According to r2SCAN, Pt3YB in P4mm, tetragonal has a reflectance at a wavelength of 450 nm of 60 %, a reflectance at a wavelength of 550 nm of 62 %, a reflectance at a wavelength of 633 nm of 65 % and a reflectance at a wavelength of 650 nm of 64 %.
According to r2SCAN+U, FeCaF4 in C2/c, monoclinic has an electron effective mass of 6.40 m₀.
According to r2SCAN, Eu2BN2Cl in R-3m, rhombohedral has a mean Bader atomic volume of europium of 20.3 Å3, a mean Bader atomic volume of boron of 4.0 Å3, a mean Bader atomic volume of nitrogen of 21.9 Å3 and a mean Bader atomic volume of chlorine of 29.9 Å3.
According to r2SCAN, the 193Ir Mössbauer spectrum of ZrIrZnAl in F-43m has a δ(Ir) relative to metallic Ir of 1.03 mm/s and a quadrupole splitting (QS) at the Ir site of 0.00 mm/s.
At the r2SCAN level, InPt6Co in P4/mmm, tetragonal shows a G of 70.8 GPa, a Young's modulus (Y) of 193 GPa, a Poisson coefficient of 0.36, a D_calc of 18.2 g/cm3, an incompressibility K of 229 GPa and an elastic anisotropy (universal index) of 0.38.
According to r2SCAN, PtVTa2N in P4/mmm, tetragonal has a reflection dip wavelength λ_dip of 650 nm and a R at the reflectance dip of 51 %.
At the r2SCAN+rVV10 level, CH2N4 in P1, triclinic shows a principal component of the electric field gradient at the carbon site of -2.89 ×10²¹ V/m² and a η of the EFG at C of 0.58.
At the r2SCAN level, Co2FeTi3 in P-3m1, trigonal shows a Ti-3d N(E_F) per eV per Ti atom of 0.53, a Fe-3d N(E_F) per eV per Fe atom of 0.29 and a Co-3d N(E_F) per eV per Co atom of 0.19.
At the r2SCAN+U level, PuNaCsCl6 in P-31c, trigonal shows a Pu magnetic moment of 3.86 Bohr magnetons.
At the r2SCAN level, the 99Ru Mössbauer spectrum of RuNi4Y2Ge3 in P-4m2, tetragonal shows a δ(Ru) relative to metallic Ru of -0.13 mm/s, a signed quadrupole coupling constant (QCC) of Ru of -0.34 mm/s, a principal component of the electric field gradient at the ruthenium site of -4.35 ×10²¹ V/m² and a η of the EFG at Ru of 0.00.
At the r2SCAN level, Sn6Cu6Sr in Immm, orthorhombic shows a principal component of the electric field gradient at the strontium site of -1.03 ×10²¹ V/m², a η of the EFG at Sr of 0.74, an absolute value of the nuclear quadrupole coupling constant of strontium of 7.61 MHz and a highest zero-field quadrupole resonance frequency of the Sr nuclei of 1.21 MHz.
According to r2SCAN+rVV10, C3H3BrN2 in P21/c has a m*_h,a of 4.1 m₀.